Simulation summary

AgTaS₃ (P3₁) by HSE06 with spin-orbit coupling → HSE06 lowest direct band gap minus fundamental band gap, both including spin–orbit coupling 0.21 eV